Calculated properties

We ran vdW-DF on monoclinic Au₃Cu₇ [C2/m] (remark: doubtful: it includes the strain energy of another functional's geometry) and found that its formation energy is 0.02 eV per atom.

We ran HSE06 on monoclinic Ti₃CoBi [P2₁/m] and found that its formation energy is -0.14 eV per atom.

When Ti3Ni2Al [P4/mmm] is calculated with PBEsol, the formation energy is -0.38 eV per atom.

When SiSe2 (phase not stated) is measured, the formation enthalpy is -177.6 kJ/mol, or -0.6136 eV/atom (single crystal, 298.15 K, fluorine combustion calorimetry). When trigonal silicon(IV) selenide [P3̄m1] is calculated with LDA, the formation energy is -0.36 eV per atom.

When Hf2Ni3CuAl2 [P3m1] is calculated with SevenNet-0 (machine-learned potential), the formation energy is -0.57 eV per atom.

When GaScO3 [Cmcm] is calculated with SevenNet-0 (machine-learned potential), the formation energy is -2.62 eV per atom.

When monoclinic WMo₃P₆Sb₂ [Cm] is calculated with HSE06 (remark: doubtful: it includes the strain energy of another functional's geometry), the formation energy is -0.35 eV per atom.

We ran LDA on MnTiVTe4 [Cm] (remark: not the ground state; doubtful: it includes the strain energy of another functional's geometry) and found that its formation energy is -0.31 eV per atom.

When wurtzstannite Cu₂HgGeS₄ is calculated with PBEsol, the formation energy is -0.35 eV per atom.

We ran HSE06 on tetragonal Bi₂Sb₄O₈BrCl [I4/mmm] (remark: doubtful: it includes the strain energy of another functional's geometry) and found that its formation energy is -1.16 eV per atom.

When BaSnHf2O6 [Fm-3m] is calculated with PBEsol, the formation energy is -2.99 eV per atom.

When orthorhombic Ti₃Mo₅ [Pbam] is calculated with r2SCAN, the formation energy is -0.03 eV per atom.

When rhombohedral InGa₆Sb₄As₃ [R3m] is calculated with PBEsol, the formation energy is -0.14 eV per atom.

When tetragonal Ag₅F₄Br [I4/m] is calculated with HSE06 (remark: doubtful: it includes the strain energy of another functional's geometry), the formation energy is -0.97 eV per atom.

We ran rev-vdW-DF2 on pyrite-type MgSe₂ and found that its formation energy is -0.89 eV per atom.

We ran rVV10 on Ga2Te2ClBr [P1] (P1 order) and found that its formation energy is -0.68 eV per atom.